Simulation summary

[r2SCAN+rVV10] MoTe2, sheet: ionization energy = 5.08 eV